tetragonal HfPd9Sn2 intermetallic (space group P4/mmm), neutral vacant palladium site (site 3 of 4), 24-atom cell, from the pure elements / HSE06 (remark: doubtful: it includes the strain energy of another functional's geometry) / ΔEf 1.7 eV
orthorhombic barium selenide (Ba2Se3) (space group Cmc2_1) / TASK / computed largest eigenvalue gap in the neighborhood of the Fermi level 2.200 eV / computed energy gap between occupied and unoccupied states 2.200 eV
Mg3Y3Rh2Zn (space group P-62m) / r2SCAN / density of states N(E) averaged over approximately EF ± 0.2 eV 0.592 states/eV per atom
tetragonal AuLi4 intermetallic (space group I4/m) / HSE06 / computed bandgap energy 0.0 eV
monoclinic indium sulfide (In2S3) (space group Cm), 2D slab, 3 layers / rVV10 (remark: doubtful) / CBM depth below vacuum 5.4 eV
BAs, (110) film, about 12 Å thick, with P for the outermost As / PBEsol / mean nearest-neighbour (NN) spacing 2.016 angstrom / z_max − z_min of the atomic positions 10.09 angstrom / first-neighbor distance from a substitutional site to the film's host atoms 1.959 angstrom
(010) orthorhombic Ca2PF surface (space group Pmmn), 10.6 Å film / HSE06 / computed bandgap energy 0.5 eV
trigonal lead cadmium telluride (Pb2CdTe3) (space group P-3m1), (10-10) facet, 11.6 Å film / HSE06 / CBM depth below vacuum 4.0 eV
rhombohedral calcium iodide (CaI2) (space group R-3m), 2D slab, 1 layer / HSE06+D3 / ionisation energy 7.4 eV
tetragonal zirconium niobium nitride (ZrNb2N) (space group P4/nmm) / PET-MAD-S 1.6 (machine-learned potential) / formation energy -1.0 eV/atom
hexagonal LaHCl2 (space group P6_3/mmc), neutral vacant lanthanum site, 32-atom cell, from the pure elements / r2SCAN+D3(BJ)-ATM / ΔEf 8.9 eV
(001) monoclinic ordered Zr0.5Ti0.5O2 surface (space group P2_1), 10.2 Å film / PBEsol / CBM depth below vacuum 1.5 eV